Calculations on trigonal CaBi2Cl2 (P-3m1, No. 164) with r2SCAN+rVV10 yield a theoretical band-gap energy of 0.6 eV. Calculations on Mo2Te3Se (R3m) (compare: mixture) with DFT (LDA) yield a V0 (LDA) of 23.03 Å^3/atom and a LDA formation energy of -0.388 eV/atom.